Simulation summary

tetragonal V2WRh9 (space group No. 123) was studied in r2SCAN, where its V/N equals 14 A^3/atom.